Task: estimate the r2SCAN+rVV10 result for SiO2(0001) α-quartz surface bearing 9.7 F atoms per square nanometre, after each of 2.1 O atoms per square nanometre was swapped for 2 F atoms (simulation cell with a 1.44 nm² cross-section parallel to the surface) (remark: from a provisional projection).
Answer: mean ICOHP per F–Si bond, added F with 1 Si neighbours -9.18 eV and mean F-Si bond order (ICOBI) for added F bonded to 1 Si 0.68